{"formula": "gas-phase reaction Zr(OMe)4(NMe3) → Zr(OMe)4 + NMe3", "xc": "a collision-limit estimate on ωB97M-V//PBE0-D3(BJ)", "remark": "not checked against measurements", "log10 of an upper bound on the high-pressure rate constant in s⁻¹ (200 °C)": 10.0, "log10 of an upper bound on the high-pressure rate constant in s⁻¹ (300 °C)": 11.3, "log10 of an upper bound on the high-pressure rate constant in s⁻¹ (400 °C)": 12.3}
{"formula": "the gas-phase reaction Rh(iPr-amd)3 → Rh(iPr-amd)2 + iPr-amd", "case": "iPr-amd: N,N'-diisopropylacetamidinato", "xc": "a collision-limit estimate on r2SCAN-D4//PBE0-D3(BJ)", "remark": "not checked against measurements", "log10 of an upper bound on the high-pressure rate constant in s⁻¹ (300 °C)": 0.4}